fluorinated α-Al2O3(0001) with 10.2×10¹⁴ F/cm², reaction Al* + F* + HBr(g) → AlBr* + HF(g) at a top Al atom (originally bonded to 3 F and 3 O), rebuilt surface geometry, in-plane cell area 1.37 nm²; r2SCAN+rVV10 (remark: not checked against measurements; the surface has many rebuilt forms, and lower ones may exist); ΔE_uptake of the ligand: -0.04 eV